Computed values

compound, space group, system, functional, remark, result
W3MoS7Se, "Pm, #6", "2D sheet, 1 layer", HSE06@PBE, -, theoretical energy band gap 2.24 eV
Sb4Te2S, "R-3m, #166", "neutral Sb on the S site, 28-atom cell, from the pure elements", MS0, doubtful: it includes the strain energy of another functional's geometry, defect formation energy 0.63 eV
Nb7Ir6, "R-3m, #166", -, DFT (r2SCAN), -, a-axis length 5.275 Å; cell length c 26.65 Å; ρ 13.99 g/cc; ⟨d_NN⟩ 2.648 Å; minimum distance between any two atoms 2.591 Å
skutterudite iridium triarsenide, -, -, hybrid DFT (HSE06), -, theoretical width of the largest electronic gap close to E_F 0.769 eV; theoretical ε(lowest unoccupied) − ε(highest occupied) 0.769 eV
La5RuTe4, I4/m, "(001) surface, 9.6 Å film", DFT (r2SCAN), -, theoretical energy band gap 0.00 eV
Sc2BiS, "R-3m, #166", -, DFT (PBEsol), -, "near-Fermi-level density of states (DOS, window half-width ≈ 0.2 eV) 0.614 states/eV per atom; average electron speed at the Fermi level 3.922 10⁵ m/s; G_VRH 39.09 GPa; Young's modulus E in the Hill approximation 101.5 GPa; elastic tensor component C11 122.5 GPa; elastic tensor component C12 48.45 GPa"
CaPdIn5, "P4/mmm, #123", "neutral In on the Ca site, 28-atom cell, from the pure elements", r²SCAN+SOC, doubtful: it includes the strain energy of another functional's geometry, defect formation energy 2.54 eV
arsenic trioxide (As2O3), -, "Si at the As position (site 2 of 2) in a sheet, 1 in 8", DFT (r2SCAN), doubtful, valence band maximum below the vacuum level 5.15 eV
Fe4PdNi5(110), "Pmmm, #47", 4.1 Å film, PBEsol+SOC, -, theoretical energy band gap 0.00 eV
RhCo5Ni4, "P1, #1", "Pd at the Ni position (site 2 of 4), 1 in 12", HSEsol, -, "near-Fermi-level density of states (DOS, window half-width ≈ 0.4 eV) 0.319 states/eV per atom; near-E_F spin polarization -37.88 %; net spin magnetic moment per cell 42.92 μ_B; highest spin magnetic moment among all atomic sites 2.270 μ_B"
AgTaS3, "Cmcm, #63", "Mg at the Ag position, 1 in 6", DFT (r2SCAN), -, ΔE_sub -1.70 eV
CuAg3Hg2Si2S8, P1, -, DFT (r2SCAN), -, ΔE_f -0.44 eV atom⁻¹
pentaniobium trisilicide (Nb5Si3), "Fmmm, #69", "Mg at the Nb position (11-fold site), 1 in 20", rev-vdW-DF2, doubtful: it includes the strain energy of another functional's geometry, ΔE_sub 1.82 eV
AuO, "C2/c, #15", "neutral O vacancy, 32-atom cell", DFT (r2SCAN), -, "near-Fermi-level density of states (DOS, window half-width ≈ 0.4 eV) 0.173 states/eV per atom"
rutile magnesium fluoride(110), "P4_2/mnm, #136", 16.4 Å film, AM05, -, surface energy σ 0.68 J/m2
Hf2CSb(11-20), "R-3m, #166", 6.8 Å film, hybrid DFT (HSE06), doubtful: it includes the strain energy of another functional's geometry, surface energy σ 1.79 J/m2
Fe3Sn2Ge, "P6/mmm, #191", -, WC, not the ground state, "near-Fermi-level density of states (DOS, window half-width ≈ 0.4 eV) 0.869 states/eV per atom; near-E_F spin polarization -27.96 %; highest spin magnetic moment among all atomic sites 1.926 μ_B"
Rh2Co(10-10), "P-3m1, #164", 6.8 Å film, DFT (PBEsol), -, vacuum work function 4.87 eV
Fe2Rh2Pt5(010), "Fmmm, #69", 11.4 Å film, DFT (r2SCAN), -, "near-Fermi-level density of states (DOS, window half-width ≈ 0.2 eV) 0.779 states/eV per atom; near-E_F spin polarization -21.62 %; highest spin magnetic moment among all atomic sites 3.437 μ_B"
beta-HgS, F-43m, "Mn substituting for Hg, 1 in 16", DFT (r2SCAN), -, net spin magnetic moment per cell 4.926 μ_B; highest spin magnetic moment among all atomic sites 4.324 μ_B
IrCo2Cu2Al5, "C2/m, #12", "Si at the Al position (next to 3 Al, 3 Co, 3 Cu and 2 Ir), 1 in 15", SevenNet-l3i5 (machine-learned potential), -, ΔE_sub -0.04 eV
Ta2Se3, P21/m, -, MACE-MPA-0 (machine-learned potential), -, cell volume per atom 20.6 Å3/atom
Sr8RhAu2, "C2/m, #12", "Pt at the Au position, 1 in 6", DFT (PBEsol), -, ΔE_sub -0.22 eV
nickel oxide (NiO), "R-3m, #166", "Sc at the Ni position, 1 in 14", DFT (PBEsol), -, a-axis length 2.939 Å; cell length c 7.158 Å; average distance from the impurity site to the 6 nearest atoms 2.114 Å; volumetric strain based on volume per atom 2.104 %
BaPt2Cu2Au, "Cccm, #66", -, r²SCAN+SOC, -, cell volume per atom 18.9 Å3/atom
FeCo3Ge, Cmcm, -, hybrid DFT (HSE06), -, magnetic moment 1.56 Bohr magnetons per atom
SrLaAu3, "Cmcm, #63", -, PET-MAD-S 1.6 (machine-learned potential), -, cell volume per atom 26.8 Å3/atom
Nb2Ru6B, Fm-3m, "Ti substituting for Nb, 1 in 8", r²SCAN+SOC, -, ΔE_sub -0.11 eV
Au5SiSb, P4/mmm, "neutral Si interstitial, 28-atom cell", DFT (PBEsol), -, largest host-atom relaxation distance 1.477 Å
Fe3As, Pm-3n, "Al substituting for As, 1 in 8", SCAN+rVV10, -, "near-Fermi-level density of states (DOS, window half-width ≈ 0.4 eV) 0.479 states/eV per atom; near-E_F spin polarization -49.48 %; highest spin magnetic moment among all atomic sites 2.596 μ_B"
WNi2, "P6/mmm, #191", "neutral W on the Ni site, 36-atom cell", hybrid DFT (HSE06), doubtful, "near-Fermi-level density of states (DOS, window half-width ≈ 0.4 eV) 0.550 states/eV per atom"
Ag2CdSiS3Se(010), "Cm, #8", 3.9 Å film, hybrid DFT (HSE06), -, surface energy σ 0.36 J/m2